bare TiN(100) versus amorphous SiO2 with 4.1 OH per nm², initial uptake of RuO4 after the inhibitor 1,2,4-triazole (100 Pa; a full layer wherever it stays), precursor at 10 Pa | transition-state theory on r2SCAN+rVV10 (no better than guessing on published processes) (remark: this method missed its lab check on sticking probabilities; first steps on ideal surfaces, not a film's selectivity; one patch of a glass that a learned potential made; the limits are for a further step that takes 1 s or no time; the slab has a lower form; this approach missed its lab check on selectivity; uptake on TiN(100) is rough) | lower bound on log₁₀(r_TiN(100)/r_SiO2) at 150 °C 0.4 | lower bound on log₁₀(r_TiN(100)/r_SiO2) at 250 °C 0.4 | lower bound on log₁₀(r_TiN(100)/r_SiO2) at 350 °C 0.5 | log10 of the TiN(100)/SiO2 uptake rate ratio, upper limit, at 150 °C 12.4 | log10 of the TiN(100)/SiO2 uptake rate ratio, upper limit, at 250 °C 12.5 | log10 of the TiN(100)/SiO2 uptake rate ratio, upper limit, at 350 °C 12.5